Simulation summary

Ti2Ag in I4/mmm, no. 139 was studied in EAM (force field), where its lowest optical phonon at the zone centre (negative if imaginary) equals 111.8 cm⁻¹. Sr2HfTiO6 in I4/m, no. 87 was studied in MACE-MPA-0 (machine-learned potential), where its lowest optical phonon at the zone centre (negative if imaginary) equals -39.66 cm⁻¹. Within PET-OMat-S (machine-learned potential), NbAsI in Cm, no. 8 is found to have a lowest optical phonon at the zone centre (negative if imaginary) of 40.60 cm⁻¹. Within GFN1-xTB (tight binding), Sn2PbSi5 in Cmm2 is found to have a lowest optical phonon at the zone centre (negative if imaginary) of 37.12 cm⁻¹. Within MACE-MPA-0+D3(BJ) (machine-learned potential), InAlAsSb in Pmm2 is found to have a lowest optical phonon at the zone centre (negative if imaginary) of 54.04 cm⁻¹. Within DFT-PBEsol, Rb2PdC2 in P-3m1, no. 164 is found to have a lowest optical phonon at the zone centre (negative if imaginary) of 37.22 cm⁻¹, a mean electronic relative permittivity of 5.422 and a long-wavelength refractive index (mean over directions) of 2.329. BaFI in P4/nmm (on the lattice of BaFBr) was studied in DFT-PBEsol, where its lowest optical phonon at the zone centre (negative if imaginary) equals 76.13 cm⁻¹, its mean electronic relative permittivity equals 4.250, its long-wavelength refractive index (mean over directions) equals 2.062 and its birefringence (extraordinary less ordinary index) equals -0.055. Ba3ZrSn2O9 in Cmmm was studied in MACE-MPA-0 (machine-learned potential), where its lowest optical phonon at the zone centre (negative if imaginary) equals 75.52 cm⁻¹. InGa3N4 in Amm2, no. 38 was studied in DFT-PBE, where its lowest optical phonon at the zone centre (negative if imaginary) equals 102.1 cm⁻¹. TeSe in P3_221, no. 154 (under biaxial strain of +0.8% in the (0001) plane) was studied in PET-OMat-S+D3(BJ) (machine-learned potential), where its lowest optical phonon at the zone centre (negative if imaginary) equals 43.71 cm⁻¹. YInAlN3 in Amm2 was studied in PET-OMat-S (machine-learned potential), where its lowest optical phonon at the zone centre (negative if imaginary) equals -310.0 cm⁻¹. HfZrSi4 in P2/c, no. 13 was studied in MACE-MPA-0 (machine-learned potential), where its lowest optical phonon at the zone centre (negative if imaginary) equals 95.48 cm⁻¹. Within PET-OMAD-S (machine-learned potential), Cs2AgInCl6 double perovskite is found to have a lowest optical phonon at the zone centre (negative if imaginary) of 37.65 cm⁻¹. Li2CuBi in Fm-3m, no. 225 (pressurized to 4 GPa) was studied in PET-MAD-S 1.6 (machine-learned potential), where its lowest optical phonon at the zone centre (negative if imaginary) equals 34.19 cm⁻¹. HfZrN2 in P-6m2, no. 187 (+1.2% uniaxial strain parallel to [0001]) was studied in DFT-PBE, where its lowest optical phonon at the zone centre (negative if imaginary) equals 154.0 cm⁻¹. Al7P3Sb4 in R3m, no. 160 was studied in PET-MAD-S 1.6+D3(BJ) (machine-learned potential), where its lowest optical phonon at the zone centre (negative if imaginary) equals 33.78 cm⁻¹.